[DFT-r2SCAN] N6 Sc5 Y1 in P4/mmm: density = 4.563 g/cm³, mean distance to the nearest neighbour = 2.233 Å, lattice constant a = 3.248 Å, lattice constant c = 13.72 Å, mean distance from the Y site to its 6 nearest neighbours = 2.335 Å
[DFT-r2SCAN] Cd3 Se2 Sn1 Te2 in R3m: density = 6.815 g/cm³, mean distance to the nearest neighbour = 2.948 Å, lattice constant a = 4.223 Å, lattice constant c = 41.13 Å, mean distance from the Cd site to its 6 nearest neighbours = 2.960 Å
[DFT-PBEsol] Cr7Al in I4/mmm: density = 7.074 g/cm³, mean distance to the nearest neighbour = 2.425 Å, lattice constant a = 4.005 Å, lattice constant c = 11.44 Å, mean distance from the Al site to its 14 nearest neighbours = 2.643 Å
[DFT-r2SCAN] Cs2 O2 Sn1 in P-1: density = 4.875 g/cm³, mean distance to the nearest neighbour = 2.417 Å, lattice constant a = 7.737 Å, lattice constant b = 8.100 Å, lattice constant c = 10.86 Å, mean distance from the Sn site to its 3 nearest neighbours = 2.081 Å
[DFT-r2SCAN] Al1 Fe2 Ti1 in P4/mmm: density = 6.367 g/cm³, mean distance to the nearest neighbour = 2.507 Å, lattice constant a = 2.914 Å, lattice constant c = 5.730 Å, mean distance from the Ti site to its 8 nearest neighbours = 2.515 Å
[DFT-r2SCAN] Cd1 Mg2 O4 Zn1 in P1, P1 order: density = 5.785 g/cm³, mean distance to the nearest neighbour = 2.113 Å, lattice constant a = 5.354 Å, lattice constant b = 6.132 Å, lattice constant c = 6.192 Å
[DFT-HSE06] Sr6SbP5 in P31m: density = 3.707 g/cm³, mean distance to the nearest neighbour = 2.755 Å, lattice constant a = 8.233 Å, lattice constant c = 6.123 Å, mean distance from the Sr site to its 6 nearest neighbours = 3.168 Å
[DFT-r2SCAN] Ge4 S3 Sn2 Te3 in P3m1: density = 5.368 g/cm³, mean distance to the nearest neighbour = 2.741 Å, lattice constant a = 4.070 Å, lattice constant c = 21.71 Å, mean distance from the Ge site to its 6 nearest neighbours = 2.910 Å
[r2SCAN+D3(BJ)] Mg2 N1 in R-3m: density = 2.305 g/cm³, mean distance to the nearest neighbour = 2.107 Å, lattice constant a = 3.176 Å, lattice constant c = 15.50 Å, mean distance from the Mg site to its 3 nearest neighbours = 2.107 Å
[DFT-r2SCAN] nickel tantalate in Cmmm (remark: not the ground state): density = 8.394 g/cm³, mean distance to the nearest neighbour = 1.952 Å, lattice constant a = 6.594 Å, lattice constant b = 6.675 Å, lattice constant c = 9.287 Å, mean distance from the Ni site to its 6 nearest neighbours = 2.081 Å
[DFT-r2SCAN] TiRuNiSi3 in R3m: density = 5.513 g/cm³, mean distance to the nearest neighbour = 2.376 Å, lattice constant a = 3.865 Å, lattice constant c = 20.38 Å, mean distance from the Ti site to its 10 nearest neighbours = 2.643 Å
[DFT-r2SCAN] Au1 Bi2 Ni9 in P4/mmm: density = 11.99 g/cm³, mean distance to the nearest neighbour = 2.611 Å, lattice constant a = 3.751 Å, lattice constant c = 11.25 Å, mean distance from the Bi site to its 12 nearest neighbours = 2.675 Å
[DFT-r2SCAN] Ni1 Sn4 in P3121: density = 7.734 g/cm³, mean distance to the nearest neighbour = 2.736 Å, lattice constant a = 6.769 Å, lattice constant c = 8.662 Å, mean distance from the Ni site to its 8 nearest neighbours = 2.745 Å
[DFT-r2SCAN] Hg3 Pb2 Se2 Te3 in C2/m: density = 8.804 g/cm³, mean distance to the nearest neighbour = 2.892 Å, lattice constant a = 14.53 Å, lattice constant b = 4.373 Å, lattice constant c = 10.65 Å, β of the conventional cell = 119.8 °
[DFT-PBEsol] Ca2Fe2Pb2C in C2/m: density = 7.419 g/cm³, mean distance to the nearest neighbour = 2.246 Å, lattice constant a = 11.26 Å, lattice constant b = 4.160 Å, lattice constant c = 7.396 Å, β of the conventional cell = 127.0 °
[DFT-r2SCAN] platinum monoboride in Cmcm: density = 15.81 g/cm³, mean distance to the nearest neighbour = 1.995 Å, lattice constant a = 3.528 Å, lattice constant b = 7.533 Å, lattice constant c = 3.255 Å, mean distance from the Pt site to its 7 nearest neighbours = 2.437 Å; vs measured: PtB (hexagonal, P63/mmc): density = 17.25 g/cm³ (theoretical density)